DFT results

* hydroxylated w-ZnO(0001) with a bridging OH coverage of 5.6 nm⁻², surface O atom (bonded to H and Zn, and to Sn of the adsorbate; accepting an H bond from O, donating an H bond to O; 0.7 Å above the adsorbate-free surface's top heavy atom) beside the adsorbed product of the step O-Sn(iPr)(NMe2)2* + H2O → O-Sn(iPr)(NMe2)(OH)* + HNMe2 (earlier: Sn(iPr)(NMe2)3 binds at O-H and loses NMe2 as HNMe2), coverage 0.92 per nm²: PBEsol ΔSCF on r2SCAN+rVV10 geometries (remark: its lab check passed, but had no case like this; the slab has an unscreened polarization field; the slab's own field lowers the top's lines by roughly 0.2 eV against the substrate's; the product may have lower forms) core-level O 1s binding energy (from the vacuum level of the adsorbate-free surface, calibrated to one measured line) 534.29 eV, core-level O 1s binding-energy shift (relative to the substrate's own line) 0.77 eV
* rhombohedral bismuth selenide (R3̄m, rhombohedral), substitutional iodine impurity at the selenium site, on the 6c site with 3 Bi neighbours at a mean 2.85 Å, in the growth that favours it most, with chemical potentials relative to the elements of -1.06 eV for I and -0.73 eV for Se: r2SCAN+rVV10 with HSE06 band edges (remark: not checked against measurements) formation energy with Fermi level at valence band top (charge +1) -0.11 eV, formation energy with Fermi level in mid gap 0.29 eV